Simulation summary

SevenNet-0 (machine-learned potential) run on Pb3Cd3Se2STe3 (space group Cm, No. 8) finished: average volume per atom = 28.6 Å3/atom
rev-vdW-DF2 run on BP (space group P-6m2, No. 187) finished: calculated max. energy gap near E_F = 0.635 eV, calculated E_LUMO − E_HOMO = 0.635 eV [lab value: BP (zinc blende, F-43m): band gap 2.0 eV]
HSE06@PBE run on indium aluminum phosphide In2AlP3 (space group I-4m2, No. 119), (100) slab, 6.1 Å thick film finished: valence band maximum below the vacuum level = 5.72 eV
revPBE run on TiSiC2(11-20) surface (space group P3m1, No. 156), 8.0 Å thick film finished: electron affinity = 3.47 eV
HSE06@PBE run on InGa2Al2As5 (space group Cm), (010) surface, 8.2 Å film finished: calculated direct band gap = 1.927 eV
MACE-MPA-0 (machine-learned potential) run on hafnium zirconium titanium nitride HfZr2TiN4 (space group R3m, No. 160) finished: formation enthalpy = -1.75 eV atom⁻¹
vdW-DF-C09 run on Pd(110) surface (space group Fm-3m, No. 225), 21.9 Å thick film (remark: doubtful: it includes the strain energy of another functional's geometry) finished: surface energy σ = 2.37 J/m2 [lab value: Pd (fcc, Fm-3m): mean surface energy 2.1 J/m²]
GGA-PBEsol run on 3C-SiC (space group F-43m, No. 216), In at the Si position, sublattice concentration 1/27 (remark: doubtful: the moment doesn't fit the electron count, so bands are partly filled on this k-mesh) finished: net spin magnetic moment per cell = 0.778 Bohr magnetons, largest local spin magnetic moment μ_spin = 0.062 Bohr magnetons
rSCAN run on Zr2CN (space group P4/mmm, No. 123), neutral C interstitial, vs. pure elements, 32 atoms/cell (remark: doubtful: it includes the strain energy of another functional's geometry) finished: energy of formation = 4.52 eV
GGA-PBE run on ordered Si0.5Ge0.5 (space group R-3m, No. 166), As at the Ge position, in-plane biaxial strain of -1%, (0001) orientation (pseudocubic {111}), 1-in-14 substitution (remark: doubtful: it includes the strain energy of another functional's geometry) finished: substitution energy = 0.43 eV
GGA-PBE run on AlGa3SbAs3 (space group R3m, No. 160) finished: ΔH_mix relative to Al4SbAs3 (P-43m) and Ga4SbAs3 (P-43m) = 2.344 meV per atom
GGA-PBEsol run on Sn2CSi5 (space group Cm, No. 8) finished: density of states within about 0.4 eV of the Fermi energy = 0.293 states/eV per atom
GGA-PBE run on wurtzite CuH(10-10) surface, 12.2 Å thick film finished: valence band maximum below the vacuum level = 4.40 eV
PBE0@PBE run on Ruddlesden-Popper Ba2PbO4 (space group I4/mmm), (001) surface, 13.3 Å film finished: calculated direct band gap = 3.680 eV
GGA-PBEsol run on rubidium potassium aluminum fluoride RbKAl2F8 (space group Cmmm, No. 65), Si at the Al position, sublattice concentration 1/4 finished: lattice constant a = 7.298 angstrom, cell parameter along the b axis = 7.300 angstrom, c = 6.304 angstrom, average distance from the dopant site to its 6 nearest neighbors = 1.762 angstrom, volume change per atom = 3.829 %
PBE+rVV10L run on Hf2SnS2Se4 (space group Cm, No. 8) (remark: doubtful) finished: conduction-band effective mass = 0.63 m0